crystal	symmetry	functional	depth of absorption at 30.4 nm by TDDFT [nm]	depth of absorption at 58.4 nm by TDDFT [nm]	reflectance at 30.4 nm by TDDFT [%]	reflectance at 58.4 nm by TDDFT [%]
TiTa4C5	I4/m	DFT-LDA	5.9	6.1	3.95	35.3